Computed values

| Crystal | Symmetry | Method | Remark | Result |
|---|---|---|---|---|
| GaInBN3 | P3m1 | PET-OMAD-S (machine-learned potential) | - | elastic tensor component C11 102.1 GPa; elastic tensor component C12 270.0 GPa; elastic tensor component C13 124.5 GPa; elastic tensor component C33 445.3 GPa; elastic tensor component C44 45.26 GPa |
| HfSiCSn | P3m1 | PET-OMat-S (machine-learned potential) | - | elastic tensor component C11 144.3 GPa; elastic tensor component C12 62.99 GPa; elastic tensor component C13 50.11 GPa; elastic tensor component C33 270.2 GPa; elastic tensor component C44 -35.10 GPa |
| Na2O | Pn-3m | vdW-DF-C09 | - | elastic tensor component C11 25.53 GPa; elastic tensor component C12 32.74 GPa; elastic tensor component C44 12.98 GPa |
| AlIn3NSb3 | R3m | GGA-PBEsol | doubtful: the cell is unstable against strain in DFT | elastic tensor component C11 76.97 GPa; elastic tensor component C12 51.08 GPa; elastic tensor component C13 34.34 GPa; elastic tensor component C33 94.15 GPa; elastic tensor component C44 -13.08 GPa |
| CaHgGeSe3 | P-6 | PET-OMat-S (machine-learned potential) | - | elastic tensor component C11 21.80 GPa; elastic tensor component C12 28.19 GPa; elastic tensor component C13 9.75 GPa; elastic tensor component C33 33.55 GPa; elastic tensor component C44 4.49 GPa |
| MoAs | I41md | SevenNet-0 (machine-learned potential) | - | elastic tensor component C11 -439.8 GPa; elastic tensor component C12 797.5 GPa; elastic tensor component C13 134.8 GPa; elastic tensor component C33 159.7 GPa; elastic tensor component C44 11.65 GPa |
| Ni3AgCuIn | P3m1 | MACE-MPA-0 (machine-learned potential) | - | elastic tensor component C11 220.4 GPa; elastic tensor component C12 105.2 GPa; elastic tensor component C13 73.95 GPa; elastic tensor component C33 242.7 GPa; elastic tensor component C44 22.84 GPa |
| PbCdSe2 | P3m1 | PET-OMat-S (machine-learned potential) | - | elastic tensor component C11 43.14 GPa; elastic tensor component C12 24.85 GPa; elastic tensor component C13 27.11 GPa; elastic tensor component C33 49.65 GPa; elastic tensor component C44 -3.82 GPa |
| bcc Co | - | GGA-PBEsol | doubtful: the cell is unstable against strain in DFT | elastic tensor component C11 204.4 GPa; elastic tensor component C12 251.2 GPa; elastic tensor component C44 155.9 GPa |
| AlCd2InO5 | P63/mmc | GGA-PBEsol | doubtful: the cell is unstable against strain in DFT | elastic tensor component C11 144.8 GPa; elastic tensor component C12 182.8 GPa; elastic tensor component C13 91.14 GPa; elastic tensor component C33 228.9 GPa; elastic tensor component C44 22.32 GPa |
| B2 TiRh | Pm-3m | MACE-MPA-0 (machine-learned potential) | doubtful: the cell is unstable against strain in DFT | elastic tensor component C11 137.9 GPa; elastic tensor component C12 170.2 GPa; elastic tensor component C44 46.40 GPa |
| Li2Pb | Fm-3m | PET-MAD-S 1.6 (machine-learned potential) | - | elastic tensor component C11 16.54 GPa; elastic tensor component C12 22.43 GPa; elastic tensor component C44 -11.47 GPa |